Within r2SCAN+rVV10, K3Li2Be6F17 in R3 (orbitals: Be F K Li) is found to have a Li s-orbital character of the CBM in the freestanding monolayer of 11 %.